Simulation summary

* amorphous In-Ga-Zn oxide (In:Ga:Zn = 1:1:2), O atom (bonded to 3 In and 1 Zn; to 2 In and 2 Zn without the defect; 2.08 Å from the defect) at an O vacancy holding one H (charge -1; as H on metal; the missing O was bonded to 1 In, 1 Ga and 2 Zn; nearest metals Zn at 2.0 Å, Ga at 2.0 Å, In at 2.1 Å, Zn at 2.3 Å and Zn at 3.4 Å): DFT-r2SCAN (remark: such values missed their lab check; a learned potential made the glass; it may ionize in a larger cell; metals trap two of the electrons, and in HSE06 such forms are almost never as stable as charge +1) nuclear quadrupole coupling constant C_Q of ¹⁷O 1.55 MHz, ηQ 0.88
* the Si adatom on Si/Ti-terminated Mn5Si3-type Ti5Si3(10-11), ideal cut, lowest-energy termination: DFT-PBEsol (remark: not checked against measurements; uses lower magnetic states in which it wasn't relaxed) effective energy of formation at 300 °C with respect to the bulk stoichiometric crystal 0.76 eV
* aqueous-phase Ge–H bond breaking by F⁻ attack on a GeH(GeH₃)₂–H cluster representing germanium, 1 further explicit water, etchant at 1 mol/L, direct path with no adduct: PBE0-D3(BJ)/SMD//B3LYP-D4 (remark: this method missed its lab check; with so few waters the separated reactants lie too high, so the etchant seems too reactive; ωB97M-V's barriers for Ge and SiGe are far above those from measured etch rates) free energy of activation ΔG_act (25 °C, max. rise from reactants or any prior minimum) 148.8 kJ/mol, log10(k_Eyring/s⁻¹) per bond at 25 °C with 1 mol/L etchant -13.3
* gas-phase dissociative ionization e⁻ + MgCl(OEt) → MgCl⁺ + OEt + 2 e⁻: PBE0-D3(BJ)//ωB97X-D3(BJ) (remark: not checked against measurements; a structure keeps a stray imaginary mode) 0 K thermochemical threshold energy 11.54 eV
* GaInZnO₄ in R3m, No. 160, Zr_Ga: r²SCAN with HSE06 band edges (remark: a further charge may be stable; this method missed its lab check) upper limit of the stable charge-state range 1 e, lowest stable charge state q 0.00 e
* M-phase (P21/c) Hf₀.₅Zr₀.₅O₂ (100) film with 6 layers of metal ions and vacuum on both sides, Hf and Zr in alternate planes, with 3 H2O taken up on each face per 27 Å² cell: r²SCAN+rVV10 (remark: not checked against measurements) ΔE vs. bulk m-phase (P21/c) and free H₂O at 0 K -133.7 meV per cation
* monoclinic (P21/c) Hf0.5Zr0.5O2 with Al on 12.5% of the cation sites and compensating vacancies on 3.12% of the O sites, clamped to the polar phase's (111) plane at -2% biaxial strain, in its own lowest orientation, one quasi-random Hf14Zr14Al4O62 cell: r²SCAN+rVV10 (remark: the monoclinic phase is strongly distorted) average Bader charge of Al 2.59 e, average Bader charge of Hf 2.72 e, average Bader charge of Zr 2.68 e, average Bader charge of O -1.39 e
* CoSi₂ in Fm-3m, No. 225, substrate-free layer, 3.07 nm thick, parallel to the (111) plane, 30 atomic layers, both faces Si-terminated and cut 0.77 Å above the next Co layer, 300 K, current along [10-1]: RPBE on rescaled r²SCAN geometries (remark: not checked against measurements) ballistic Landauer conductance per width 29.4 G₀/nm, ballistic conductance per unit cross-sectional area 0.733 ×10¹⁵ S/m², ballistic conductance per area normalized to the bulk value 0.937, electrical conductivity normalized to the bulk value for the same constant relaxation time 0.769
* Cl-covered Si₀.₅Ge₀.₅(100) surface (2×1, 1 Cl on each dimer atom), etch step (*Ge)2(*GeCl)SiCl → the surface without it + SiCl2(g) (SiCl2 leaving, with its neighbour's Cl), at the Si that starts bonded to Cl at 2.04, Ge at 2.38, Ge at 2.39 and Ge at 2.46 Å, whose 2.39 Å bond breaks, whose 2.38 Å bond breaks, whose 2.46 Å bond breaks, 1.22 nm² cell: HSE06-D3(BJ)//r²SCAN+rVV10 (remark: its k-points omit Γ, so the gap may be too wide; one random arrangement of the alloy) computed energy gap Eg of the thin slab with its surface states prior to the reaction 1.89 eV, highest occupied level of the slab relative to the vacuum level before reaction -6.59 eV, vacuum-referenced lowest unoccupied eigenvalue of the slab prior to the step -4.70 eV
* InI3 adsorbed on hydroxylated α-Al2O3(0001), with 15.3 bridging OH per nm², coverage 0.73 per nm², intact: r²SCAN+rVV10 net Bader charge of the adsorbate -0.06 e, adsorption-induced change in vacuum level, ΔE_vac 1.77 eV
* gas-phase reaction Ru(dmbd)(CO)3 → Ru(CO)3 + dmbd, dmbd: 2,3-dimethylbutadiene: a collision-limit estimate on ωB97M(2)//PBE0-D3(BJ) (remark: not checked against measurements) upper limit of log10 k∞ (k∞ in s⁻¹) at 200 °C -13.9, upper limit of log10 k∞ (k∞ in s⁻¹) at 300 °C -7.9, upper limit of log10 k∞ (k∞ in s⁻¹) at 400 °C -3.8
* pair of neutral Fe and Tc atoms in vacuum, lowest electronic state found, spin-unrestricted: scalar-relativistic PBE0 (remark: unlike r2SCAN's) Nα − Nβ at R = 1.3 Å 1, Nα − Nβ at R = 1.6 Å 1
* CH₃CH(CH₂)O* → CH₃CH(CH)O* + H* on the Si/Ti-terminated C54-TiSi₂(131) surface (lattice parameters a < b < c): optB88-vdW//rev-vdW-DF2 (remark: not checked against measurements) reaction energy E_rxn, non-interacting separate adsorbates 0.40 eV
* gas-phase abstraction Al(CH3CH(CH3)O)(CH3)2 + CH3 → Al(CH3C(CH3)O)(CH3)2 + CH4: PBE0-D3(BJ)//ωB97X-D3(BJ) ΔH_rxn at 298 K -59.4 kJ/mol
* RuHCl(CO)₃* → RuCl(CO)₃* + H* on Ru(0001): harmonic transition-state theory on r²SCAN+rVV10//rev-vdW-DF2 (remark: the same calculation in rev-vdW-DF2 missed its lab check on barriers; a ligand is bound by another atom than usual) log10 kf(200 °C) in s⁻¹ 10.5, log10 kf(300 °C) in s⁻¹ 11.2, log10 kf(400 °C) in s⁻¹ 11.7
* a Si dangling bond (backed by three O) near the interface of SiO2 on Si(001) (model 2), 2.6 Å into the amorphous SiO2 from interface 1, total charge 0, reaction: Si-H + H2O → Si-OH + H2: r²SCAN+rVV10 (remark: one path at one site in one model; the products have a lower arrangement; not checked against measurements) energy of the final configuration relative to an isolated uncharged passivated centre and one H₂O molecule in vacuum -1.26 eV
* scandium-doped wurtzite GaN (33.3% of cation sites), (0001) film at +3% biaxial strain, one quasi-random Ga32Sc16N48 cell: DFT-r2SCAN (remark: not checked against measurements) lattice parameter a 3.404 Å, unit-cell dimension along the c axis 5.035 Å
* pair of neutral Pd and W atoms in vacuum, lowest electronic state found, the interaction energy over the bare nuclei's repulsion: scalar-relativistic r²SCAN (remark: not checked against measurements; lacks spin-orbit coupling, which matters here) screening function at an interatomic distance of 1.8 Å 7.57e-05, screening function at an interatomic distance of 2 Å -4.76e-05, screening function at an interatomic distance of 2.2 Å -9.62e-05
* Al in Fm-3m, No. 225, (111) cleavage through a layer of substitutional Li on Al sites, 3.63 Li per nm² or 1 per 4 primitive cells of the plane, neutral cell, cut between atomic planes 2.30 Å apart, with Li on the relaxed surface after cleaving: DFT-r2SCAN Bader charge on Li 0.86 e, shortest Li-Al interatomic distance 2.84 Å, vertical position of Li with respect to the outermost host atom (positive outward) 0.37 Å
* cyclo[C(CHCH₂)CHCHCHCH] adsorbate on the Ru/Si-terminated (110) facet of RuSi (CsCl type): RPBE//rev-vdW-DF2 (remark: the same calculation in rev-vdW-DF2 missed its lab check) formation energy relative to CH₄(g) and H₂(g) 9.43 eV
* (10-14) surface of NiCl₂, reaction Ni* + 2 Cl* + 2 CF3COOH(g) → Ni vacancy + Ni(CF3COO)2(g) + 2 HCl(g) at a top Ni atom (originally bonded to 5 Cl), 1.44 nm² cell: r²SCAN+rVV10 (remark: this method missed its lab check on which materials etch; another spin state is close in energy) overall energy of reaction per atom etched 3.77 eV
* CH₃CH(CH₃)NC(CH₃)(O)NC(CH₃)CH₃* → CH₃CH(CH₃)NC(CH₃)O* + CH₃C(CH₃)N* on Co(0001): r²SCAN+rVV10//rev-vdW-DF2 (remark: not checked against measurements) reaction energy E_rxn, non-interacting separate adsorbates -1.62 eV
* MoO₂* → MoO* + O* on Si-terminated tetragonal MoSi₂(112) with 16.9 preadsorbed Si atoms/nm², 1.24 nm² cell: rev-vdW-DF2 (remark: this method puts whole depositions too far uphill; the surface itself rearranges; the layer rearranges into a lower form than its reference; the layer has a lower arrangement that the search missed) reaction energy E_rxn, non-interacting separate adsorbates -0.03 eV
* a-In–Ga–Zn–O with cation ratio In:Ga:Zn = 3:1:2, Ga atom (neighbours O at 1.82, 1.87 and 1.88 Å; H at 1.56 Å; nearest metal Zn at 2.91 Å; 1.56 Å from the defect) at interstitial H (charge -1; as H on metal; nearest metals Ga at 1.6 Å, Zn at 2.1 Å, In at 3.1 Å, Zn at 3.2 Å and In at 3.3 Å): DFT-r2SCAN (remark: such values missed their lab check; a learned potential made the glass; usually not the lowest form at this charge; includes a lasting rearrangement of the glass) C_Q(⁷¹Ga) -27.7 MHz, ηQ 0.06